DFT results

1. wurtzite AlN (P63mc, #186), Y replacing Al paired with an Al-site vacancy (Y_Al–V_Al), charge -1, spin 1, about Cs symmetry, nucleus: Al with 4 N at 1.86 to 1.90 Å, 1.86 Å from the atom with the most spin, mean of 2 alike: r2SCAN on HSE06 geometries (remark: the isotropic part lacks core polarization) isotropic ²⁷Al hyperfine coupling a -13.5 MHz, axial ²⁷Al hyperfine coupling b (A∥ = a + 2b) 0.49 MHz
2. θ-Al2O3 (C2/m, #12), Hf replacing Al paired with an O-site vacancy (Hf_Al–V_O), charge 0, spin 1/2, on the Al site with 6 O at a mean 1.93 Å and the O site with 3 Al at a mean 1.79 Å, about Cs symmetry, nucleus: Al with 3 O at 1.78 to 1.83 Å, 2.86 Å from the atom with the most spin, mean of 2 alike: PBEsol on HSE06 geometries (remark: the isotropic part lacks core polarization) isotropic ²⁷Al hyperfine coupling a 220 MHz, axial ²⁷Al hyperfine coupling b (A∥ = a + 2b) 13.9 MHz